Calculated properties

Crystal & Space group & Case & Method & Theoretical E_gap [eV] \\
\hline
In3Cu5O4 & No. 5 & +2.25% biaxial strain in the (100) plane, other dimensions held & PBE+U & 0.21 \\